Simulation summary

Task: estimate the LAK on r²SCAN geometries result for a Zn atom (bonded to 4 O at 1.91 to 2.11 Å) in amorphous Ga-Zn oxide (Ga:Zn = 1:1) (defect-free, quenched sample 4) (remark: such values missed their lab check; a learned potential made the glass).
Answer: zinc-67 quadrupolar coupling C_Q -31.1 MHz